| Crystal | Space group | Theory | Electronic density of states near the Fermi level (within about 0.2 eV) [states/eV per atom] |
|---|---|---|---|
| Ta4Cr3 | P6/mmm | rVV10 | 0.810 |